AlIn2As3 (space group P6_322) was studied in HSE06, where its formation energy from the elements equals -0.08 eV per atom.
Within RPA@PBEsol, L12 AuNi3 (remark: doubtful: it includes the strain energy of another functional's geometry) is found to have a formation energy from the elements of 0.05 eV per atom.